Computed values

Ag₂PbSe₂S in Cmc2₁ by r2SCAN+rVV10 -> magnetization M 0.00 μ_B/atom
HfMn2 in P63/mmc by r²SCAN -> magnetization M 0.00 μ_B/atom
Li₈Nb₂O₉ in P1̄ by r²SCAN -> magnetization M 0.00 μ_B/atom
Y8MgSc18N27 in P-3m1 by r2SCANh -> magnetization M 0.00 μ_B/atom
ordered Zr₀.₀₆₂₅Ti₀.₉₃₇₅S₂ in R3̄m by r2SCANh -> magnetization M 0.00 μ_B/atom
Pr₂CdSi₂ in P4/mbm by r²SCAN (remark: 4f moments left out) -> magnetization M 0.00 μ_B/atom
NbBe₁₆Sn₇Ge₈As₃₂ in P4̄ by r²SCAN (remark: the magnetic order is undecided) -> magnetization M 0.02 μ_B/atom
ordered Hf₀.₅Ti₁.₅P in I4mm by r²SCAN -> magnetization M 0.00 μ_B/atom
MgAl₂SiN₄ in Pc by HSE06 -> magnetization M 0.00 μ_B/atom
YBi₁₅O₂₄ in P1 by r2SCANh -> magnetization M 0.00 μ_B/atom
M'-terbium tantalate by HSE06 (remark: 4f moments left out) -> magnetization M 0.00 μ_B/atom
Ti3VN2 in Cmcm by r²SCAN -> magnetization M 0.00 μ_B/atom
vacancy-ordered double perovskite rubidium hexabromostannate by r²SCAN -> magnetization M 0.00 μ_B/atom
Sr₉Cu₂Zn₄O₁₄ in C2/m by r²SCAN -> magnetization M 0.00 μ_B/atom
Sm₂MnRhO₆ in P1̄ by HSE06 (remark: 4f moments left out) -> magnetization M 0.00 μ_B/atom
Nb₂AlC MAX phase in P6₃/mmc by r2SCAN+rVV10 -> magnetization M 0.00 μ_B/atom
titanyl sulfate in Pna2₁ by r²SCAN -> magnetization M 0.00 μ_B/atom
Mg₃(BO₃)(OH)₃ in P6₃/m by r²SCAN -> magnetization M 0.00 μ_B/atom
K₃Tl(SeO₃)₂ in P3̄ by HSE06 -> magnetization M 0.00 μ_B/atom
Ca3NiMnO6 in R-3c by r²SCAN -> magnetization M 0.00 μ_B/atom
CuIn₁₅Te₈S₁₆ in Cm by HSEsol -> magnetization M 0.05 μ_B/atom
Ruddlesden-Popper Sr3Mo2O7 in I4/mmm by r²SCAN -> magnetization M 0.00 μ_B/atom
Nd3FeGaSe7 in P63 by r²SCAN (remark: 4f moments left out; the magnetic order is undecided) -> magnetization M 0.00 μ_B/atom
BiTa₇O₁₉ in P6̄c2 by HSE06 -> magnetization M 0.00 μ_B/atom